With r2SCAN+rVV10, we obtain for a Si atom (bonded to 2 H and 2 Cl) of intact adsorbed SiH2Cl2 on AlN (0001) face with adsorbed fluorine (F/top-layer Al atomic ratio = 0.75) (areal coverage of 1.00 per square nanometer) (remark: the slab has an unscreened polarization field; at best metastable, as a reacted form is lower; a bond of the surface opens) a shortest bond length Si-H of 1.46 Å, a longest bond length Si-H of 1.47 Å, a shortest bond length Si-Cl of 2.09 Å, a longest bond length Si-Cl of 2.10 Å and a height above the adsorbate-free surface's top heavy atom of 1.6 Å.